Simulation summary

Task: estimate the r2SCAN+rVV10 result for Fe2NiPdAl4 (space group R-3m).
Answer: D_calc 6.41 g/cm3, energy above the convex hull of competing phases 47 meV/atom, cohesive energy 4.75 eV/atom and N(EF) 0.45 per eV per atom

Q: What does r2SCAN+rVV10 give for Ti2AuZnSb3 (space group P2_1/m)?
A: The D_calc is 8.52 g/cm3, the energy above the convex hull of competing phases is 51 meV/atom, the cohesive energy is 3.76 eV/atom and the N(EF) is 0.23 per eV per atom.